tetragonal K2CdSiSe4 (No. 121), fixed K2CdSiTe4 cell
functional: PET-OMAD-S (machine-learned potential)
remark: without LO-TO splitting
highest Γ-point phonon frequency: 385 cm⁻¹

hexagonal cobalt monogermanide (No. 191)
functional: r²SCAN
remark: without LO-TO splitting
highest Γ-point phonon frequency: 371 cm⁻¹

In3AlN2As2 (Cm), on the lattice of Ga3AlN2As2
functional: GGA-PBEsol
remark: without LO-TO splitting
highest Γ-point phonon frequency: 646 cm⁻¹

rhombohedral ordered In0.5Ga0.5As0.25P0.75 (No. 160), at 2 gigapascals
functional: r²SCAN
remark: without LO-TO splitting
highest Γ-point phonon frequency: 485 cm⁻¹

tetragonal TiPd2 (No. 139), uniaxial strain ∥ [001]: -3%, transverse dimensions constant
functional: PET-MAD-S 1.6 (machine-learned potential)
remark: without LO-TO splitting
highest Γ-point phonon frequency: 229 cm⁻¹

tetragonal PdAuSn4 (No. 123)
functional: GGA-PBEsol
remark: without LO-TO splitting
highest Γ-point phonon frequency: 159 cm⁻¹

rhombohedral Li2NbAsO6 (No. 148)
functional: r²SCAN
remark: without LO-TO splitting
highest Γ-point phonon frequency: 871 cm⁻¹

tetragonal Hf2ZrRh (No. 123), -1.6% [110] uniaxial strain
functional: SG4
remark: without LO-TO splitting
highest Γ-point phonon frequency: 189 cm⁻¹

Ni3PtN (Pm-3m)
functional: GGA-PBEsol
remark: without LO-TO splitting
highest Γ-point phonon frequency: 450 cm⁻¹

Sc3Zr2TiCo6 (Cmmm), -1.2% biaxial strain in the (001) plane
functional: PET-OMat-S (machine-learned potential)
remark: without LO-TO splitting
highest Γ-point phonon frequency: 276 cm⁻¹

monoclinic Ag2HgGeS2Te2 (No. 5)
functional: r²SCAN
remark: without LO-TO splitting
highest Γ-point phonon frequency: 356 cm⁻¹

trigonal AgAl5 (No. 164)
functional: GGA-PBEsol
remark: without LO-TO splitting
highest Γ-point phonon frequency: 316 cm⁻¹

hexagonal TaRuCo (No. 194), +3% [0001] uniaxial strain
functional: GGA-PBEsol
remark: without LO-TO splitting
highest Γ-point phonon frequency: 260 cm⁻¹

cubic Ba2ScTiO6 (No. 225)
functional: r²SCAN
remark: without LO-TO splitting
highest Γ-point phonon frequency: 729 cm⁻¹

AlInGa2S4Se2 (P1)
functional: MACE-MPA-0 (machine-learned potential)
remark: without LO-TO splitting
highest Γ-point phonon frequency: 400 cm⁻¹

tetragonal NaAgCdSiTe4 (No. 82), fixed NaAgZnSiTe4 cell
functional: PET-OMat-S (machine-learned potential)
remark: without LO-TO splitting
highest Γ-point phonon frequency: 352 cm⁻¹

Fr2BaSrF6 (Fm-3m), -2% biaxial strain in the (111) plane
functional: PET-MAD-S 1.6 (machine-learned potential)
remark: without LO-TO splitting
highest Γ-point phonon frequency: 420 cm⁻¹

cubic HfIrCuAl (No. 216)
functional: MACE-MPA-0 (machine-learned potential)
remark: without LO-TO splitting
highest Γ-point phonon frequency: 251 cm⁻¹

hexagonal Rh3Ga (No. 194)
functional: PET-MAD-S 1.6 (machine-learned potential)
remark: without LO-TO splitting
highest Γ-point phonon frequency: 266 cm⁻¹

orthorhombic SnPb3STeSe2 (No. 25), uniaxial strain ∥ [100]: +2%, transverse dimensions constant
functional: PET-OMat-S (machine-learned potential)
remark: without LO-TO splitting
highest Γ-point phonon frequency: 179 cm⁻¹

anti-CdI2-type Ti2O (P-3m1), -2% uniaxial strain along [1-100]
functional: SevenNet-l3i5 (machine-learned potential)
remark: without LO-TO splitting
highest Γ-point phonon frequency: 392 cm⁻¹

rhombohedral ordered CdSe0.75Te0.25 (No. 166)
functional: GGA-PBEsol
remark: without LO-TO splitting
highest Γ-point phonon frequency: 158 cm⁻¹

hexagonal Ti2Te (No. 194)
functional: GGA-PBEsol
remark: without LO-TO splitting
highest Γ-point phonon frequency: 321 cm⁻¹

orthorhombic VGa (No. 63), +1.5% (001) biaxial strain
functional: GAM
remark: without LO-TO splitting
highest Γ-point phonon frequency: 323 cm⁻¹